DFT results

Task: estimate the optB88-vdW result for a neutral missing In atom (site 5 of 6) in triclinic Ga2In6P3As5 [P1, #1] (32-atom cell, μ_i = μ_i(pure element)) (remark: doubtful: it includes the strain energy of another functional's geometry).
Answer: E_f 3.0 eV

Task: estimate the DFT-r2SCAN result for a neutral As-on-P antisite (site 3 of 3) in Al7P3As4 [P1] (28-atom cell, from the pure elements).
Answer: E_f 0.2 eV